DFT results

| Formula | Space group | Functional | Volume [Å³/atom] |
|---|---|---|---|
| Sr2SbBr | I41/amd, no. 141 | SOGGA | 35 |
| Pb4CdS5 | I4/m | r2SCAN+rVV10 | 25 |
| CaIn2Zn4 | I4/mmm, no. 139 | DFT (r2SCAN) | 20 |
| VPd6Cu5 | Cmmm, no. 65 | PET-OMat-S (machine-learned potential) | 14 |
| Lu3Ru2Ge3 | Cmcm, no. 63 | DFT-PBEsol | 19 |
| Sn2Se3 | Pnma, no. 62 | PET-OMAD-S (machine-learned potential) | 26 |
| La2AlSi | P21/m, no. 11 | r2SCAN+D4 | 27 |
| Cs2TaBr6 | P-3m1, no. 164 | r2SCAN+SOC | 35 |
| Pb7S3Se4 | C2/m, no. 12 | hybrid DFT (HSE06) | 28 |
| LaSbO4 | C2/c, no. 15 | DFT-PBEsol | 14 |
| NaAg5As2S8 | Pm | DFT (r2SCAN) | 23 |
| CaYPS | R3m, no. 160 | DFT (r2SCAN) | 23 |